Simulation summary

Q: What does RPBE at r2SCAN's lattice give for P on Si's site next to interstitial N in 4H-SiC (space group P63mc) (4H polytype, charge +1, C1 symmetry, local vibrational mode: the highest of 4, mainly a stretch of C-N)?
A: The harmonic vibrational frequency is 1348 cm^-1.

Task: estimate the r2SCAN+rVV10 result for the hydroxylated monoclinic ZrO₂(001) surface bearing 7.5 bridging OH/nm², after 1.9 OH/nm² were substituted by F (periodic surface cell, 1.07 nm² in area).
Answer: ⟨q_Bader⟩ before modification, surface Zr sites taking up 1 added F 2.66 e, post-modification mean Bader charge of surface Zr bound to 1 added F 2.68 e, mean Zr–O back-bond length before modification, for back bonds that stay intact, surface Zr bonded to 1 of the added F 2.139 Å and average backbond length to O after the modification for surface Zr bound to 1 of the added F (intact backbonds only) 2.133 Å

Q: What does HSE06 give for Mo_Ga in beta-Ga₂O₃ (charge +2, spin 1/2, on the Ga site with 6 O at a mean 2.00 Å, about Cs symmetry, nucleus: Ga with 4 O at 1.82 to 1.91 Å, 3.52 Å from the atom with the most spin, mean of 2 alike)?
A: The ⁶⁹Ga quadrupole coupling constant is 24.1 MHz, the asymmetry parameter of the electric-field-gradient (EFG) tensor is 0.26, the Voronoi atomic spin population ρ is 0.001 electrons and the p-projected spin magnetization within the atom's PAW sphere is 0.001 electrons.

Task: estimate the r2SCAN+rVV10//rev-vdW-DF2 result for the reaction Al(iPr-amd)I2* → AlI2* + iPr-amd* on Al/Cu-terminated η2-CuAl(001) (axes b < c < a) (iPr-amd: N,N'-diisopropylacetamidinate) (remark: this method puts whole depositions too far uphill).
Answer: ΔE_r (each adsorbed species calculated separately) -0.10 eV

Task: estimate the PBEsol ΔSCF on r2SCAN geometries result for Pd_Ga in CuAu-I ordered As₂GaIn (In and Ga in alternate (001) planes (the real alloy is mostly random), charge -1, atom: Ga with 4 As at 2.42 to 2.49 Å, 4.3 Å from the defect) (remark: such values missed their lab check, which had only other elements; one k-point can split like atoms by about 0.3 eV).
Answer: Ga 2p BE shift vs. pristine crystal -0.38 eV

Task: estimate the r2SCAN+rVV10 result for the reaction P=O + HCl → P(Cl)-OH of one molecule with one P=O bond in borophosphosilicate glass (BPSG) with 3 B and 2 P atoms per 14 Si atoms (Si₂₈B₆P₄O₇₅ cell) (averaged over 3 representative bonds) (remark: this method missed its lab check on reaction energies; the glass is a bond-switching model; many such bonds gave no path; at some sites it includes a lasting rearrangement of the glass).
Answer: ΔE_rxn (vs. free molecule + empty glass, negative = favourable) 0.73 eV

Task: estimate the LDA result for the polar Pca2₁ phase of Hf₀.₅Zr₀.₅O₂ with 3.12 cat.% La and H on 1.56% of anion sites (zero stress, one Zr₁₆Hf₁₅LaO₆₃H SQS supercell, coherent switching, oxygen moving across the cation planes, Pbcm pathway) (remark: the same calculation in r2SCAN+rVV10 missed its lab check; real films switch at far lower fields).
Answer: intrinsic E_c from the steepest slope of the path (forward) 17.3 MV/cm and theoretical intrinsic coercivity from the steepest slope of the polarization-reversal path, backward 17.3 MV/cm

Q: What does r2SCAN+rVV10 give for the short-circuited CoSi₂/o-Hf₀.₅Zr₀.₅O₂/CoSi₂ heterostructure (polar Pca2_1 phase, Si-terminated electrodes, all layers (001)-oriented) (8 cation planes thick, ordered alloy, fluorite-type CoSi2 strained to fit the film, abrupt single-domain model, polarization counted from cubic fluorite, with 1 O added for each outermost cation at its top interface, polarized away from the top interface, planes counted from the interface that the polarization points away from) (remark: not checked against measurements; the electrode is strained by up to 5.1%)?
A: The layer-resolved density of states at E_F for cation layer 1 is 0.015 per eV per cation, the layer-resolved density of states at E_F for cation layer 2 is 0.0010 per eV per cation, the layer-resolved density of states at E_F for cation layer 3 is 9.3e-05 per eV per cation, the layer-resolved density of states at E_F for cation layer 4 is 1.3e-05 per eV per cation, the layer-resolved density of states at E_F for cation layer 5 is 2.1e-05 per eV per cation and the layer-resolved density of states at E_F for cation layer 6 is 0.00026 per eV per cation.

Q: What does rev-vdW-DF2//r2SCAN+rVV10 give for the reaction HF(g) → F(surface) + 1/2 H2(g) on F adsorbed on clean Ag(111), coverage 13.9 nm⁻² (periodic surface cell, 0.86 nm² in area) (remark: r2SCAN+rVV10 missed its lab check; a rebuilt layer, which a real surface needn't reach)?
A: The coverage-averaged reaction energy, 0 → this coverage is 0.50 eV.

Task: estimate the r2SCAN+rVV10 result for a free-standing (001) film of 2 cation layers cut from polar orthorhombic (Pca21) HfO2 (polar axis c, 1×2 cell, with 1 × (O²⁻ added on the positive face and O²⁻ taken off on the negative face) per 52 Å² cell, faces named by its polarization as cut) (remark: not checked against measurements; the film left that phase as it relaxed, and what it became depends on the search; rough, as the bare film leaves this phase).
Answer: surface charge-pair formation energy E_f with respect to the clean film (per pair, negative when favoured) -0.935 eV

Task: estimate the r2SCAN on r2SCAN+rVV10 geometries result for a surface Si atom (bonded to 3 Si, and to Mo of the adsorbate; 0.4 Å below the adsorbate-free surface's top heavy atom) beside reacted MoO2Cl2 (split into ClMoO2 (on Si) and Cl (on Si)) on bare Si(100) p(2×2) surface with tilted dimers (adsorbate coverage of 0.85 per nm²) (remark: other products may be lower).
Answer: net Bader charge of the silicon atom in the ground state 0.04 e and Si Bader charge (core-hole state, incl. hole charge) -1.26 e

Task: estimate the LAK + defect scattering theory result for interstitial C next to a vacancy of Al in ZrAl (space group Cmcm) (in a hole beside the vacant site) (remark: not checked against measurements).
Answer: direction-averaged residual resistivity per atomic percent in the dilute limit 35.1 μΩ cm per at.%